DFT results

Compound; System; Functional; Remark; Change in s-orbital occupation in the atomic sphere relative to the same atom in the defect-free structure
low-density a-InGaZnO4 model with ρ = 5.24 g·cm⁻³; "In atom (with a share of the trapped electrons; neighbours O at 2.05, 2.10, 2.15 and 2.22 Å; nearest metal In at 2.81 Å; 5.82 Å from the defect) at an O vacancy holding one H (charge -1; as H on metal; the missing O was bonded to 2 Ga and 1 Zn; nearest metals Ga at 1.8 Å, Zn at 2.0 Å, Ga at 2.8 Å, Zn at 3.1 Å and Zn at 3.6 Å)"; r²SCAN; "a learned potential made the glass; it may ionize in a larger cell; metals trap two of the electrons, and in HSE06 such forms are almost never as stable as charge +1"; 0.05